Task: estimate the PBE0@PBE result for AlGaN₂ (Cm, #8) (-1% biaxial strain in the (100) plane).
Answer: calculated band gap 5.06 eV